Relaxed structures from a DFT study of a recoiling W atom in WSe2; 2H polytype, bonded to 6 Se, 150-atom cell at 0 K, at r2SCAN+rVV10's lattice, towards that neighbour, 3° from pointing at a bonded neighbour, 131° from the c axis, on a line that passes 0.1 Å from the Se atom 2.5 Å ahead

They can include metastable forms, forms that only their symmetry keeps from distorting, and reference structures, such as a clean host or a free molecule. Many lattices were held, and may come from another functional. Learned potentials proposed many of the starting structures, and made any amorphous part.

A supercell after a recoil (100 Se and 50 W atoms), relaxed in r2SCAN:
150
Lattice="6.6108 5.7251 -13.1797 1.6527 8.5876 13.1797 16.5269 0 0" pbc="T T T"
Se 11.454 6.643 -11.594
Se 8.033 6.642 -11.529
Se 14.816 6.629 -11.522
Se 18.172 6.614 -11.379
W 11.451 4.745 -9.92
W 8.13 4.761 -9.859
W 9.791 7.606 -9.934
W 13.111 7.602 -9.919
W 14.756 4.742 -9.824
W 22.922 7.532 -9.797
W 16.44 7.615 -9.828
W 19.837 7.535 -9.732
W 18.05 4.789 -9.647
W 21.453 4.901 -9.648
Se 9.818 3.78 -8.251
Se 11.446 6.659 -8.267
Se 13.068 3.773 -8.229
Se 8.165 6.683 -8.218
Se 14.736 6.678 -8.202
Se 6.546 3.776 -8.128
Se 16.354 3.761 -8.102
Se 19.772 3.77 -8.05
Se 18.081 6.738 -8.075
Se 21.412 6.712 -7.963
Se 18.053 10.36 -5.157
Se 21.405 10.35 -5.198
Se 11.472 4.732 -5.052
Se 6.532 7.524 -5.061
Se 8.209 10.406 -5.106
Se 14.759 10.42 -5.053
Se 4.858 4.698 -5.016
Se 8.155 4.72 -5.039
Se 14.792 4.731 -5.039
Se 18.09 4.706 -5.018
Se 16.419 7.547 -5.033
Se 19.729 7.528 -5.046
Se 9.832 7.559 -5.04
Se 13.127 7.57 -5.026
Se 11.488 10.428 -5.045
W 6.523 9.464 -3.469
W 19.74 9.489 -3.47
W 13.134 3.749 -3.414
W 6.517 3.759 -3.362
W 9.814 3.753 -3.406
W 16.429 3.756 -3.372
W 4.87 6.615 -3.376
W 8.177 6.617 -3.372
W 11.475 6.618 -3.366
W 14.775 6.617 -3.358
W 18.077 6.614 -3.363
W 9.831 9.474 -3.395
W 13.125 9.477 -3.369
W 16.436 9.474 -3.408
W 3.208 3.753 -3.348
Se 21.409 10.474 -1.869
Se 9.854 1.814 -1.795
Se 13.109 1.8 -1.812
Se 16.391 1.809 -1.754
Se 8.148 10.452 -1.784
Se 18.106 10.473 -1.802
Se 3.199 1.831 -1.698
Se 6.545 1.826 -1.728
Se 4.868 4.718 -1.692
Se 8.184 4.703 -1.709
Se 11.479 4.683 -1.731
Se 14.763 4.689 -1.711
Se 18.073 4.707 -1.69
Se 6.518 7.608 -1.734
Se 9.821 7.581 -1.706
Se 13.124 7.573 -1.694
Se 16.433 7.591 -1.706
Se 19.743 7.619 -1.741
Se 11.466 10.436 -1.712
Se 14.796 10.446 -1.732
Se 20.556 12.876 -0.064
Se 9.831 3.736 1.61
Se 16.365 3.664 1.636
Se 3.186 3.772 1.562
Se 6.511 3.769 1.571
Se 11.47 6.616 1.573
Se 14.773 6.601 1.589
Se 18.073 6.643 1.581
Se 4.848 6.671 1.587
Se 8.15 6.652 1.572
Se 13.117 9.517 1.581
Se 16.455 9.537 1.628
Se 9.769 9.551 1.599
Se 11.42 12.403 1.609
Se 14.796 12.391 1.625
Se 13.164 3.636 1.67
Se 6.475 9.562 1.654
Se 19.75 9.568 1.672
Se 8.059 12.499 1.707
Se 18.123 12.425 1.77
Se 21.46 12.446 2.055
W 4.849 4.734 3.225
W 8.159 4.735 3.238
W 18.07 4.717 3.236
W 9.809 7.601 3.229
W 13.115 7.589 3.231
W 16.42 7.586 3.248
W 11.453 10.474 3.244
W 11.469 4.716 3.262
W 14.773 4.698 3.285
W 6.512 7.609 3.26
W 19.717 7.604 3.268
W 8.135 10.499 3.31
W 14.761 10.468 3.264
W 21.388 10.403 3.43
W 18.084 10.473 3.35
Se 3.204 3.788 4.894
Se 6.495 3.797 4.9
Se 9.798 3.83 4.941
Se 16.447 3.777 4.943
Se 4.855 6.626 4.904
Se 8.167 6.639 4.898
Se 11.46 6.649 4.894
Se 14.763 6.643 4.906
Se 18.067 6.618 4.905
Se 9.822 9.498 4.909
Se 13.101 9.497 4.899
Se 16.389 9.48 4.934
Se 13.112 3.8 4.973
Se 6.556 9.457 5.001
Se 19.695 9.451 5.018
Se 9.74 7.592 8.028
Se 13.098 7.582 7.952
Se 16.508 7.592 7.971
Se 11.416 10.493 8.031
Se 14.822 10.494 8.013
Se 3.26 7.584 8.098
Se 6.499 7.58 8.131
Se 8.138 10.453 8.138
Se 18.12 10.46 8.113
Se 4.87 10.446 8.153
W 14.847 6.576 9.547
W 11.387 6.568 9.606
W 13.126 9.571 9.605
W 1.578 6.619 9.697
W 9.827 9.475 9.738
W 16.426 9.469 9.693
W 4.865 6.614 9.796
W 8.162 6.625 9.768
W 3.215 9.473 9.79
W 6.511 9.476 9.811
Se 13.106 7.575 11.005
Se 16.412 7.535 11.298
Se 3.18 7.554 11.434
Se 9.857 7.558 11.383
Se 6.523 7.561 11.463
